Simulation summary

With r2SCAN+rVV10, we obtain for hexagonal NaW₃Te₃ (space group #176) a bulk modulus B0 of 43 GPa.